Computed values

According to MACE-MPA-0 (machine-learned potential), Ge2 Ir1 Pd2 Pt1 Si2 [Pm, #6] has a B0 of 151 GPa.
According to PBEsol, Nb substituting for Hf in HfNi2Si2 [I4/mmm] (1 in 5) has a density of states N(E) averaged over approximately EF ± 0.4 eV of 0.529 states/eV per atom.
According to PBE, the (010) surface of B3AlP2As2 [Cm] (3.4 Å film) has an E_vac − E_VBM of 5.5 eV.
According to PBEsol, Sc4AlInN6 [Pm] (remark: doubtful) has a static εr of 47.
At the RPBE level, the (10-10) surface of Sc2GaN3 [P-3m1] (10.8 Å film) shows an electron affinity (EA) of 3.0 eV.
According to PBEsol, Al1 Ga1 O3 [R3c, #161] has a volume of 9 Å3/atom.
At the LDA level, Mn(001) surface [P4132, #213] (4.4 Å thick film) (remark: doubtful) shows a vacuum work function of 4.8 eV. Experiment gives Mn (I-43m) a work function of 3.76 eV (photoelectric).
At the PBE level, ordered AlAs0.5P0.5 [P-4m2, #115] shows a frequency of the highest optical mode at Γ in the computed cell of 409.8 cm⁻¹ and an E_mix (ref. AlP and AlAs, both F-43m) of 8.275 meV per atom.
At the optB88-vdW level, Br substituting for S (Br(S)) in Mo1 S2 Se2 Ti1 [P-6m2, #187] (1 in every 8 substituted) shows a density of states N(E) averaged over approximately EF ± 0.4 eV of 0.381 states/eV per atom.
According to HSE06@PBE, Bi3SbS3Te3 [Cm] has a calculated VBM–CBM gap of 1.0 eV.
According to PBEsol, B1 RbBr(110) surface (14.5 Å thick film) has a specific surface energy of 0.2 J/m².
At the LDA level, a free-standing 2D crystal of 1T-PtSSe (1 ML) (remark: doubtful: it includes the strain energy of another functional's geometry) shows a formation energy from the elements of -0.4 eV/atom.
At the PBEsol level, Co1 Ru3(100) surface [Imm2, #44] (5.3 Å thick film) shows a density of states N(E) averaged over approximately EF ± 0.2 eV of 1.534 states/eV per atom and an electron spin polarization in an energy window around EF of -9.75 %.
At the MACE-MPA-0 (machine-learned potential) level, rock-salt ZrN(001) surface [Fm-3m, #225] (11.5 Å thick film) shows a specific surface energy of 1.4 J/m².
According to PBE, ordered Cd0.6Zn0.4S0.4Se0.6(010) surface [Cm, #8] (6.2 Å thick film) has an electron affinity (EA) of 4.1 eV.
According to PBE+D3(BJ), Bi substituting for Ti (Bi(Ti)) in 1T-TiS2 [P-3m1, #164] (1 in every 9 substituted) (remark: doubtful) has a density of states N(E) averaged over approximately EF ± 0.4 eV of 0.240 states/eV per atom.